bare β-Si3N4(0001), surface Si atom (bonded to 3 N, and to F of the adsorbate; 0.2 Å below the adsorbate-free surface's top heavy atom) beside reacted BF3 (split into BF2 (on N and Si) and F (on Si)), coverage 0.67 per nm²
functional: PBEsol ΔSCF on r2SCAN+rVV10 geometries
remark: its lab check passed, but had no case like this; the surface is metastable, as it has a lower form; other products may be lower
core-level Si 2p3/2 binding energy (from the vacuum level of the adsorbate-free surface, calibrated to one measured line): 108.12 eV
core-level Si 2p3/2 binding-energy shift (relative to the substrate's own line): 1.39 eV

clean m-HfO2(001), Si atom (bonded to 3 H and N, and to O and Hf of the surface) of intact adsorbed trisilylamine, θ = 0.95 nm⁻²
functional: PBEsol ΔSCF on r2SCAN+rVV10 geometries
remark: its lab check passed, but had no case like this; the surface is metastable, as it has a lower form; at best metastable, as a reacted form is lower; a bond of the surface opens
core-level Si 2p3/2 binding energy (from the vacuum level of the adsorbate-free surface, calibrated to one measured line): 107.11 eV

bare NiSi(010), in the setting Pnma, whose b is the shortest axis, surface Si atom (bonded to 4 Ni and Si, and to N of the adsorbate; 0.2 Å above the adsorbate-free surface's top heavy atom) beside intact adsorbed SiMe3(NHSiMe3), coverage 0.44 per nm²
functional: RPBE ΔSCF on r2SCAN+rVV10 geometries
remark: its lab check passed, but had no case like this; the thin slab distorts; the surface is metastable, as it has a lower form; at best metastable, as a reacted form is lower
core-level Si 2p3/2 binding energy (from the Fermi level, calibrated to one measured line): 100.03 eV
core-level Si 2p3/2 binding-energy shift (relative to the substrate's own line): 0.35 eV

Si0.5Ge0.5(100) with Si–OH and Ge–H on every dimer, alternating sides along the dimer row, surface Si atom (bonded to Si and 2 Ge, and to C of the adsorbate; 1.5 Å below the adsorbate-free surface's top heavy atom) beside reacted AlMe3 (split into C2H7AlO (with OH from the slab, with no bond to the surface) and CH3 (on Si)), θ = 0.82 nm⁻²
functional: HSE06 ΔSCF on r2SCAN+rVV10 geometries
remark: its lab check passed, but had no case like this; one random arrangement of the alloy; other products may be lower
core-level Si 2p3/2 binding energy (from the vacuum level of the adsorbate-free surface, calibrated to one measured line): 104.00 eV
core-level Si 2p3/2 binding-energy shift (relative to the substrate's own line): 0.27 eV

fully H-covered Si(111) (one terminal H per top Si), surface Si atom (bonded to H and 2 Si, and to Br of the adsorbate; 0.6 Å above the adsorbate-free surface's top heavy atom) beside reacted Br2 (split into 2 × Br (on Si)), θ = 0.87 nm⁻²
functional: HSE06 ΔSCF on r2SCAN+rVV10 geometries
remark: its lab check passed, but had no case like this; other products may be lower
core-level Si 2p3/2 binding energy (from the vacuum level of the adsorbate-free surface, calibrated to one measured line): 104.98 eV
core-level Si 2p3/2 binding-energy shift (relative to the substrate's own line): 0.92 eV

bare Cu(111) surface, Si atom (bonded to 2 F, and to 3 Cu of the surface) of intact adsorbed SiF2, θ = 1.14 nm⁻²
functional: PBEsol ΔSCF on r2SCAN+rVV10 geometries
remark: its lab check passed, but had no case like this
core-level Si 2p3/2 binding energy (from the Fermi level, calibrated to one measured line): 100.94 eV

SiO2 (amorphous, 4.1 surface F per nm²), surface Si atom (bonded to 4 O, and to N of the adsorbate; 3.1 Å below the adsorbate-free surface's top heavy atom) beside intact adsorbed BuNH2, θ = 0.69 nm⁻²
functional: r2SCAN ΔSCF on r2SCAN+rVV10 geometries
remark: its lab check passed, but had no case like this; one small patch, and a learned potential made the glass; the surface is metastable, as it has a lower form
core-level Si 2p3/2 binding energy (from the vacuum level of the adsorbate-free surface, calibrated to one measured line): 109.30 eV
core-level Si 2p3/2 binding-energy shift (relative to the substrate's own line): -0.21 eV
initial-state part of the Si 2p3/2 shift (relative to the substrate's own line): 0.08 eV
final-state (screening) part of the Si 2p3/2 shift (relative to the substrate's own line): -0.29 eV